| formula | case | functional | lattice constant a [Å] | lattice constant b [Å] | mean distance to the nearest neighbour [Å] | height between the outermost atoms [Å] |
|---|---|---|---|---|---|---|
| intermetallic PtCu4 | thin film exposing the (001) face, about 13 Å thick ({110} on the underlying cubic axes) | DFT (PBE) | 2.704 | 3.604 | 2.543 | 11.74 |